Simulation summary

DFT (PBEsol) gives a (100)-oriented surface of BiFeI (Pmn2₁) (d_slab = 7.5 Å) a magnetic moment per atom of 0.55 μ_B/atom.
r2SCAN meta-GGA gives ordered Ta₀.₂₅Nb₀.₇₅ (Fm3̄m) a V/N of 18.3 Å³/atom.
PBEsol+D3(BJ) gives a (100)-oriented surface of Ga₂InPSb₂ (I4̄m2) (d_slab = 8.5 Å) an ionisation energy of 4.35 eV.
DFT (PBEsol) gives a neutral Si_Ta center in NbTa₂Si₆ (C222) (supercell of 36 atoms) a density of states N(E) averaged over approximately EF ± 0.4 eV of 0.324 states/eV per atom.